DFT results

MgCdZnO3 (magnesium cadmium zinc oxide) (P6_3mc) / DFT-r2SCAN / hole mass (harmonic mean over directions) 0.946 m_e
Hf2TaIrO8 (hafnium tantalum iridium oxide) (Cmm2) / DFT-PBEsol / hole mass (harmonic mean over directions) 1.605 m_e / shear modulus (Hill average) 81.62 GPa / Young's modulus (Hill average) 220.6 GPa / Poisson's ratio (Hill average) 0.351 / longitudinal speed of sound in a polycrystal 5.958 km/s
GaBAsSb (I212121) / DFT-PBEsol / hole mass (harmonic mean over directions) 0.143 m_e / shear modulus (Hill average) 58.27 GPa / Young's modulus (Hill average) 141.9 GPa / highest zone-centre vibration of the computed cell 571.8 cm⁻¹ / Poisson's ratio (Hill average) 0.217 / Vickers hardness (empirical estimate) 8.799 GPa
Rb2CdSnBr6 (rubidium cadmium tin bromide) (R3) / DFT-r2SCAN / hole mass (harmonic mean over directions) 0.683 m_e
KNa2P (potassium sodium phosphide) (Fm-3m) / DFT-PBEsol / hole mass (harmonic mean over directions) 0.304 m_e / shear modulus (Hill average) 14.89 GPa / Young's modulus (Hill average) 37.28 GPa / elastic constant C11 41.56 GPa / elastic constant C12 16.72 GPa
ScYTl2Te3S (Pm) / DFT-PBEsol / hole mass (harmonic mean over directions) 0.245 m_e / shear modulus (Hill average) 21.96 GPa / Young's modulus (Hill average) 54.76 GPa / Poisson's ratio (Hill average) 0.247 / longitudinal speed of sound in a polycrystal 3.125 km/s
PbMg2SeTe2 (Cm) / MS2 / hole mass (harmonic mean over directions) 0.800 m_e
Sr6S5Se (C2/m) / r²SCAN+D3(BJ)-ATM / hole mass (harmonic mean over directions) 0.546 m_e
BaMg2S3 (barium magnesium sulfide) (Immm) / DFT-PBEsol / hole mass (harmonic mean over directions) 0.487 m_e
MgCdZn4O6 (magnesium cadmium zinc oxide) (P3m1) / TASK / hole mass (harmonic mean over directions) 1.092 m_e
SiAsS (P-1) / r²SCAN+D3(BJ) / hole mass (harmonic mean over directions) 1.282 m_e
KGeO6I (P312) / DFT-PBEsol (remark: doubtful) / hole mass (harmonic mean over directions) 5.253 m_e
ordered Rb0.6Na0.4I (Immm) / DFT-PBEsol / hole mass (harmonic mean over directions) 1.041 m_e / shear modulus (Hill average) 6.34 GPa / Young's modulus (Hill average) 16.38 GPa / Poisson's ratio (Hill average) 0.293 / longitudinal speed of sound in a polycrystal 2.361 km/s
Zr3Se3S2Te (P1) / r²SCAN+rVV10 / hole mass (harmonic mean over directions) 0.340 m_e
AlGa3O4F4 (P-6m2) / DFT-PBEsol / hole mass (harmonic mean over directions) 2.308 m_e / shear modulus (Hill average) 65.62 GPa / Young's modulus (Hill average) 173.3 GPa / elastic constant C11 265.3 GPa / elastic constant C12 173.2 GPa / elastic constant C13 41.08 GPa
V-Ru-Bi compound VRuBi (F-43m) / DFT-r2SCAN / hole mass (harmonic mean over directions) 0.760 m_e
BaScCuTe3 (barium scandium copper telluride) (Cmcm) / vdW-DF2 / hole mass (harmonic mean over directions) 0.280 m_e
Ga3Al2P3As2 (Imm2) / DFT-PBEsol / hole mass (harmonic mean over directions) 0.224 m_e / shear modulus (Hill average) 46.30 GPa / Young's modulus (Hill average) 116.3 GPa / Poisson's ratio (Hill average) 0.256 / Vickers hardness (empirical estimate) 6.991 GPa
Al6As5N (P31m) / DFT-r2SCAN / hole mass (harmonic mean over directions) 0.340 m_e / highest zone-centre vibration of the computed cell 587.2 cm⁻¹ / energy of mixing from AlN and AlAs in the P63mc structure 111.1 meV/atom
Cs3In2I5 (cesium indium iodide) (C2/m) / BLYP / hole mass (harmonic mean over directions) 2.286 m_e
CaMgTe2 (R-3m) / DFT-r2SCAN / hole mass (harmonic mean over directions) 0.368 m_e
SrZrGe2O7 (C2) / optB88-vdW / hole mass (harmonic mean over directions) 2.190 m_e
GeSi9 (R3m) / DFT-PBEsol / hole mass (harmonic mean over directions) 0.205 m_e
ZrSn2S5Se (Cm) / DFT-r2SCAN (remark: doubtful) / hole mass (harmonic mean over directions) 0.415 m_e